La6In2C (Fm-3m)
functional: DFT-HSE06
electronic DOS in a window of about ±0.4 eV centered on the Fermi energy: 0.769 states/eV per atom

Mg6Ba2Ge3 (P31m, trigonal)
functional: r2SCAN+rVV10
electronic DOS in a window of about ±0.4 eV centered on the Fermi energy: 0.358 states/eV per atom

NbZn (P4/nmm)
functional: DFT-r2SCAN
electronic DOS in a window of about ±0.4 eV centered on the Fermi energy: 0.797 states/eV per atom

PdTi10Sb5 (C2, monoclinic), neutral missing titanium atom (6-fold site), 32-atom simulation cell
functional: DFT-HSE06
electronic DOS in a window of about ±0.4 eV centered on the Fermi energy: 0.603 states/eV per atom

MoW8 (I4/mmm, tetragonal)
functional: r2SCAN-L
electronic DOS in a window of about ±0.4 eV centered on the Fermi energy: 0.502 states/eV per atom

VSnS3Te (P3m1), neutral S-on-Sn antisite, 24-atom cell
functional: DFT-r2SCAN
electronic DOS in a window of about ±0.4 eV centered on the Fermi energy: 0.342 states/eV per atom
spin polarization near the Fermi level: 72.84 %
total spin magnetic moment of the cell: 4.753 Bohr magnetons
largest on-site spin moment: 1.440 Bohr magnetons

LaAg2O4 (C2/c), neutral O vacancy, 28-atom cell
functional: DFT-r2SCAN
electronic DOS in a window of about ±0.4 eV centered on the Fermi energy: 0.350 states/eV per atom

Ti3S5Te (P3m1, trigonal)
functional: HISS
electronic DOS in a window of about ±0.4 eV centered on the Fermi energy: 0.230 states/eV per atom

AlPt2Cr (P4/mmm, tetragonal)
functional: DFT-PBEsol
electronic DOS in a window of about ±0.4 eV centered on the Fermi energy: 0.596 states/eV per atom
spin polarization near the Fermi level: 41.94 %
GH: 95.97 GPa
Hill-averaged Young's modulus: 249.5 GPa
elastic constant C11: 297.2 GPa
elastic constant C12: 146.4 GPa

W5Ta2 (R-3m, rhombohedral)
functional: AM05
electronic DOS in a window of about ±0.4 eV centered on the Fermi energy: 0.418 states/eV per atom

D022 TaPd3 (I4/mmm), V substituting for Pd (site 1 of 2), 1 in 27
functional: DFT-PBEsol
electronic DOS in a window of about ±0.4 eV centered on the Fermi energy: 0.479 states/eV per atom
spin polarization near the Fermi level: 4.08 %
total spin magnetic moment of the cell: 1.507 Bohr magnetons
largest on-site spin moment: 0.907 Bohr magnetons

ordered Ta1.5Nb0.5V3Si3 (Amm2, orthorhombic), tungsten on the tantalum site (next to 5 Si, 2 Ta and 8 V), 1 in every 6 substituted
functional: HSE12s
electronic DOS in a window of about ±0.4 eV centered on the Fermi energy: 0.432 states/eV per atom